r²SCAN+rVV10//rev-vdW-DF2 predicts that the reaction Ru(chd)(CO)2* → Ru(CO)2* + chd* on Ru(0001) (chd: 1,3-cyclohexadiene) (remark: this method puts whole depositions too far uphill) has a ΔE$_r$ (each adsorbed species calculated separately) of -0.31 eV.
HSE06-D3(BJ)//r²SCAN+rVV10 predicts that the etch step (*O)2(*SiH)SiH + H2O2(g) → (*O)(*SiH)SiH(OH) + *OOH (H2O2 breaking the Si-O back bond; O inserted in two of its back bonds) on H-Si(100) surface (2×1, 1 H on each dimer atom) (in-plane cell area of 1.18 nm²) (remark: not checked against measurements) has an E(product) − E(separated reactants) of -0.17 eV.